IrPtO4 (P-421m, tetragonal) / SevenNet-0 (machine-learned potential) (remark: without LO-TO splitting) / top optical phonon: 681 cm-1
WMoO4 (Cm, monoclinic) / PET-MAD-S 1.6+D3(BJ) (machine-learned potential) (remark: without LO-TO splitting) / top optical phonon: 747 cm-1